When Co$_2$K$_3$F$_7$ in #5 is calculated with r2SCAN+U, the average volume of potassium atoms by Bader partitioning is 18.6 Å^3, the average volume of cobalt atoms by Bader partitioning is 8.8 Å^3 and the average volume of fluorine atoms by Bader partitioning is 14.3 Å^3.

We ran r2SCAN meta-GGA on GaPt$_3$Pd$_4$ in #12 and found that its interband ε$_2$ at 0.5 eV is 151, its interband ε$_2$ at 0.75 eV is 75, its interband ε$_2$ at 1 eV is 54, its interband ε$_2$ at 1.25 eV is 40, its interband ε$_2$ at 1.5 eV is 32 and its interband ε$_2$ at 2 eV is 21.

We ran r2SCAN meta-GGA on Ag$_5$MgSr$_{12}$ in #71 and found that its net magnetic moment μ is 0.1 μB per atom.

When Ga$_3$Cu$_2$Ti in #65 is calculated with r2SCAN meta-GGA, the theoretical bandgap energy is 0.0 eV.

When C$_5$H$_5$AuClNO in #2 is calculated with r2SCAN+rVV10, the average volume of nitrogen atoms by Bader partitioning is 15.3 Å^3, the average volume of hydrogen atoms by Bader partitioning is 5.2 Å^3, the average volume of gold atoms by Bader partitioning is 29.7 Å^3, the average volume of carbon atoms by Bader partitioning is 10.4 Å^3, the average volume of oxygen atoms by Bader partitioning is 14.5 Å^3 and the average volume of chlorine atoms by Bader partitioning is 32.7 Å^3.

When SnPbCl$_4$ in #14 is calculated with r2SCAN+rVV10, the electron effective mass along a direction 5° from [101] is 0.67 m_0, the electron mass parallel to the b-axis is 0.84 m_0 and the electron effective mass along a direction 5° from [10−1] is 1.2 m_0.

We ran r2SCAN meta-GGA on Re$_2$P in #62 and found that its absorption cross section per particle volume (C$_{abs}$/V) for a small sphere immersed in water, 400 to 700 nm is 7.1 μm²/μm³ and its absorption cross section per particle volume (C$_{abs}$/V) for a small sphere immersed in water, 700 to 1350 nm is 3.7 μm²/μm³.

We ran r2SCAN meta-GGA on ordered Ba$_{0.8}$Sr$_{0.2}$Ag in #123 and found that its volume is 33 Å^3/atom.

When AlPdY in #57 is calculated with r2SCAN meta-GGA, the absorption cross section per particle volume (C$_{abs}$/V) for a small sphere immersed in water, 400 to 700 nm is 25 μm²/μm³ and the absorption cross section per particle volume (C$_{abs}$/V) for a small sphere immersed in water, 700 to 1350 nm is 5.3 μm²/μm³.

When RhAsS in Pca21 is calculated with r2SCAN meta-GGA, the effective mass of holes in the b direction is 0.51 m_0, the m$_h$* along a is 0.55 m_0 and the c-axis hole effective mass is 0.67 m_0.

We ran r2SCAN+U on RuMnBi$_2$O$_8$ in #65 and found that its Bader partial charge averaged over Bi sites is 2.41 e, its Bader partial charge averaged over Mn sites is 1.82 e, its Bader partial charge averaged over Ru sites is 1.99 e and its Bader partial charge averaged over O sites is -1.08 e.

When GaScS$_2$ in #194 is calculated with r2SCAN meta-GGA, the absolute value of the nuclear quadrupole coupling constant of gallium is 5.59 MHz, the Ga NQR frequency ν$_{NQR}$ (highest line) is 2.80 MHz, the principal EFG component V$_{zz}$ at the S site is 1.37 ×10²¹ V/m², the (V$_{xx}$ − V$_{yy}$)/V$_{zz}$ at the S site is 0.00, the absolute value of the nuclear quadrupole coupling constant of sulfur is 2.31 MHz and the S NQR frequency ν$_{NQR}$ (highest line) is 1.15 MHz.

We ran r2SCAN+U on K2Ni(CO3)(PO4) in P21/m and found that its absolute value of the nuclear quadrupole coupling constant of nickel is 5.16 MHz, its Ni NQR frequency ν$_{NQR}$ (highest line) is 2.74 MHz, its principal EFG component V$_{zz}$ at the C site is 2.75 ×10²¹ V/m², its (V$_{xx}$ − V$_{yy}$)/V$_{zz}$ at the C site is 0.48, its principal EFG component V$_{zz}$ at the P site is -2.23 ×10²¹ V/m² and its (V$_{xx}$ − V$_{yy}$)/V$_{zz}$ at the P site is 0.69.

We ran r2SCAN meta-GGA on AmGeF7 in P21 and found that its first-neighbor distance r(Ge–F) is 1.79 Å and its first-neighbor distance r(Am–F) is 2.26 Å.

When Ta4Nb3Co6 in R-3m is calculated with r2SCAN meta-GGA, the shortest Co–Co bond length is 2.42 Å, the first-neighbor distance r(Nb–Co) is 2.50 Å, the shortest Nb–Nb bond length is 2.52 Å, the first-neighbor distance r(Ta–Co) is 2.70 Å and the first-neighbor distance r(Ta–Nb) is 2.71 Å.

When Sr2Ni3PdSb4 in P-4m2 is calculated with r2SCAN meta-GGA, the average volume of strontium atoms by Bader partitioning is 18.6 Å^3, the average volume of nickel atoms by Bader partitioning is 16.4 Å^3, the average volume of palladium atoms by Bader partitioning is 21.2 Å^3 and the average volume of antimony atoms by Bader partitioning is 26.3 Å^3.